First-principles data

1. amorphous In-Ga-Zn oxide (In:Ga:Zn = 2:3:1), O atom (bonded to 1 In, 2 Ga and 1 Zn; 3.50 Å from the defect) at an O vacancy holding one H (charge -1; as H on metal; the missing O was bonded to 2 In and 2 Ga; nearest metals In at 1.6 Å, In at 2.1 Å, Ga at 2.2 Å, Ga at 2.3 Å and Zn at 3.4 Å): r²SCAN (remark: such values missed their lab check; a learned potential made the glass; metals trap two of the electrons, and in HSE06 such forms are almost never as stable as charge +1; the sign means little, as η is near 1) ¹⁷O C_Q 2.13 MHz, EFG tensor asymmetry 0.98